1. black P [Cmce], -1.5% uniaxial strain along [100]: SCAN+rVV10 strain energy 2.790 meV atom⁻¹, uniaxial stress (+ tensile, − compressive) -3.022 GPa
2. W2MoS5Te [Cm]: HSE06+D3(BJ) calculated E<sub>g</sub>^dir 1.899 eV, hole effective mass (harmonic mean over directions) 0.774 m_e
3. Ni2In3 [P-3m1]: r²SCAN wavenumber of the lowest-lying optical phonon at the Brillouin zone centre (negative if imaginary) 112.2 cm-1
4. tetragonal Sr<sub>2</sub>AlO<sub>3</sub>H [I4mm], +3% biaxial strain in the (110) plane: HSE06 calculated band gap 5.2 eV
5. rhombohedral Zr<sub>2</sub>CrFe<sub>3</sub> [R-3m]: r²SCAN (remark: not the ground state; doubtful; without LO-TO splitting) maximum zone-center phonon frequency (no LO-TO splitting) 317 cm-1
6. CoN [F-43m], at 9 GPa: HSE06 N(E) within ~0.2 eV of E<sub>F</sub> 0.571 states/eV per atom, mean carrier speed at the Fermi energy 6.022 10⁵ m/s
7. W3Se2Te4 [P-6m2], -0.8% uniaxial strain along [0001]: rVV10 V/N 25 A^3/atom
8. SrSnS2 [P4/mmm]: HSE06 elastic stiffness c13 19.47 GPa, elastic stiffness c33 127.2 GPa, elastic stiffness c44 19.27 GPa, Poisson's ratio (Voigt–Reuss–Hill average) 0.263, longitudinal acoustic velocity (polycrystalline average) 4.731 km/s, transverse wave speed c<sub>T</sub> in a polycrystalline solid 2.683 km/s
9. orthorhombic BaSeBr [Immm], -3% uniaxial strain along [010]: LDA V/N 34 A^3/atom
10. tetragonal MgCu<sub>2</sub>GeSe<sub>4</sub> [I-42m], -1.5% uniaxial strain along [001]: PBEsol (remark: without LO-TO splitting) maximum zone-center phonon frequency (no LO-TO splitting) 282 cm-1
11. tetragonal Pd<sub>5</sub>Ni [P4/mmm]: SevenNet-0 (machine-learned potential) wavenumber of the lowest-lying optical phonon at the Brillouin zone centre (negative if imaginary) 67.31 cm-1
12. Ta2VIr3Rh3Zn3 [Imm2]: AM05 (remark: doubtful: it includes the strain energy of another functional's geometry) formation energy from the elements -0.5 eV/atom
13. rhombohedral NbZrCN [R3m]: rSCAN V/N 12 A^3/atom
14. BaBi2Te4 [R-3m]: rVV10 conduction-band effective mass 0.13 m_e
15. CsNa2LaCl6 [R3]: PBEsol K<sub>0</sub> 15 GPa
16. trigonal MgMnTeO<sub>6</sub> [P312]: SevenNet-l3i5 (machine-learned potential) (remark: not the ground state) wavenumber of the lowest-lying optical phonon at the Brillouin zone centre (negative if imaginary) 162.3 cm-1
17. orthorhombic PtGe<sub>2</sub> [Pnnm], +3.6% uniaxial strain along [001]: HSE12 N(E) within ~0.2 eV of E<sub>F</sub> 0.281 states/eV per atom, strain energy 7.868 meV atom⁻¹, uniaxial stress (+ tensile, − compressive) 3.216 GPa
18. orthorhombic Ti<sub>3</sub>GaAl<sub>2</sub> [Cmmm]: PBEsol wavenumber of the lowest-lying optical phonon at the Brillouin zone centre (negative if imaginary) 166.2 cm-1, λ<sub>ep</sub> 0.400, electron mean free path at room temperature 5.334 nm
19. hexagonal SrSi<sub>2</sub> [P6<sub>3</sub>/mmc]: r²SCAN N(E) within ~0.2 eV of E<sub>F</sub> 0.253 states/eV per atom, Drude plasma energy ħω_p averaged over directions 4.173 eV, in-plane Drude plasma frequency 4.349 eV, product of resistivity and electron mean free path, averaged over directions 22.50 10⁻¹⁶ Ω m², ρλ perpendicular to the c-axis 21.09 10⁻¹⁶ Ω m², product of resistivity and electron mean free path along the c direction 25.95 10⁻¹⁶ Ω m²
20. tetragonal BaTiSe<sub>3</sub> [P4mm]: SOGGA K<sub>0</sub> 62 GPa
21. hexagonal MgCN<sub>2</sub> [P6<sub>3</sub>/mmc]: HSE06+BSE binding energy E<sub>bind</sub> of the lowest momentum-direct exciton 1.309 eV, n<sub>BSE</sub>(589 nm) 1.985
22. tetragonal ZrTa<sub>2</sub>W [P4/mmm]: EAM (force field) (remark: without LO-TO splitting) maximum zone-center phonon frequency (no LO-TO splitting) 192 cm-1
23. rhombohedral Al<sub>4</sub>PBiSb<sub>2</sub> [R3m]: HSE06 (remark: doubtful: it includes the strain energy of another functional's geometry) formation energy from the elements -0.3 eV/atom
24. 1T-HfSe<sub>2</sub> [P-3m1], +4.5% shear strain between [1-100] and [0001]: optB86b-vdW strain energy 1.701 meV atom⁻¹, stress in shear 0.451 GPa
25. monoclinic ordered PtSe<sub>0.75</sub>S<sub>1.25</sub> [Pm]: rev-vdW-DF2 V/N 20 A^3/atom
26. monoclinic PbCd<sub>2</sub>SeTe<sub>2</sub> [Cm]: HISS calculated band gap 2.1 eV
27. Cd3MoN4 [Pmn21]: LDA calculated band gap 1.4 eV
28. monoclinic ordered Ga<sub>0.5</sub>Al<sub>0.5</sub>As [Cm]: r²SCAN wavenumber of the lowest-lying optical phonon at the Brillouin zone centre (negative if imaginary) 66.15 cm-1, average high-frequency dielectric constant 9.551, long-wavelength index of refraction (isotropic average) 3.091
29. Mg4SiGeO8 [P3m1]: PET-OMat-S+D3(BJ) (machine-learned potential) K<sub>0</sub> 117 GPa
30. monoclinic Ba<sub>4</sub>ZnCdAs<sub>4</sub> [Cm]: rev-vdW-DF2 hole effective mass (harmonic mean over directions) 0.212 m_e
31. YCu2Si2 [I4/mmm]: PBEsol elastic stiffness c33 220.2 GPa, elastic stiffness c44 94.54 GPa, Poisson's ratio (Voigt–Reuss–Hill average) 0.247, longitudinal acoustic velocity (polycrystalline average) 6.252 km/s, transverse wave speed c<sub>T</sub> in a polycrystalline solid 3.626 km/s, θ<sub>D</sub> from elastic constants 482.6 K
32. monoclinic LiSn<sub>2</sub>I<sub>5</sub> [C2], +2% uniaxial strain along [100], other dimensions held: AM05 strain energy 0.733 meV atom⁻¹, uniaxial stress (+ tensile, − compressive) 0.312 GPa